According to DFT (PBEsol), TaNbP$_2$ (Imm2) (remark: doubtful: it includes the strain energy of another functional's geometry) has a formation energy of -1.06 eV per atom. According to DFT (PBE), MoWN$_2$ (P$\bar{6}$m2) (2 + 2 superlattice) has a formation energy of -0.28 eV per atom. According to DFT (PBE), TiGeSi (F222) has a formation energy of -0.47 eV per atom. At the DFT (PBE) level, H$_2$CaCdO$_2$Cl$_2$ (P3m1) (2 + 2 superlattice) shows a formation energy of -1.62 eV per atom. According to PET-OMat-S (machine-learned potential), Ni$_4$SiGe$_3$ (Pm) has a formation energy of -0.33 eV per atom. According to PBE+D3(BJ), a free-standing 2D crystal of PtSe$_2$ has a formation energy of -0.21 eV per atom. At the DFT (PBE) level, InGaSbAs (R3m) (remark: doubtful: it includes the strain energy of another functional's geometry) shows a formation energy of -0.21 eV per atom. According to DFT (PBE), FeNiSeTe (P3m1) (3 + 3 superlattice) has a formation energy of -0.08 eV per atom. According to DFT (PBEsol), CoNiPtCu$_3$ (P3m1) (2 + 2 superlattice) has a formation energy of 0.04 eV per atom. At the WC level, Cu$_3$Ga (P6$_3$/mmc) shows a formation energy of -0.13 eV per atom. At the PET-OMat-S (machine-learned potential) level, Co$_2$NiPtGe$_2$Si$_2$ (P4mm) (2 + 2 superlattice) shows a formation energy of -0.29 eV per atom. According to DFT (PBEsol), Cs$_2$IBr (Pmma) (4 + 4 superlattice) has a formation energy of -1.81 eV per atom. At the DFT (PBE) level, YNbO4 (I-4m2) shows a formation energy of -3.12 eV per atom. At the DFT (PBEsol) level, L10 NiPd (P4/mmm) (1 + 1 superlattice) shows a formation energy of 0.04 eV per atom. At the DFT (PBE) level, TaNbSi2C4 (P3m1) (1 + 1 superlattice) (remark: doubtful: it includes the strain energy of another functional's geometry) shows a formation energy of 0.08 eV per atom. At the PBE+D2 level, Co$_2$AgPd (P$\bar{6}$m2) (1 + 1 superlattice) shows a formation energy of 0.30 eV per atom. According to PET-MAD-S 1.6 (machine-learned potential), W$_2$TiRuIr$_4$ (Pmm2) (2 + 2 superlattice) has a formation energy of -0.41 eV per atom. At the PET-OMat-S (machine-learned potential) level, Al$_2$MnNi (P4/mmm) shows a formation energy of -0.48 eV per atom. According to DFT (PBEsol), FeCoPdNi (Pmmm) has a formation energy of -0.01 eV per atom. At the DFT-LDA level, ZrTiS4 (P-3m1) shows a formation energy of -1.63 eV per atom. According to MS2, Ta$_4$Si$_3$Ge (Pmmm) (remark: doubtful: it includes the strain energy of another functional's geometry) has a formation energy of -0.13 eV per atom. According to r2SCAN meta-GGA, IrPt2Cu3 (P3m1) (remark: doubtful: it includes the strain energy of another functional's geometry) has a formation energy of 0.00 eV per atom. According to DFT (PBE), In$_2$GaSb$_3$ (I$\bar{4}$m2) has a formation energy of -0.12 eV per atom. At the r2SCAN meta-GGA level, Na$_2$Mg$_2$SbAs (Pmma) (1 + 1 superlattice) (remark: doubtful: it includes the strain energy of another functional's geometry) shows a formation energy of -0.72 eV per atom.